## Nb5Ru (P4/mmm)
r2SCAN results
volume per atom: 17.2 Å^3/atom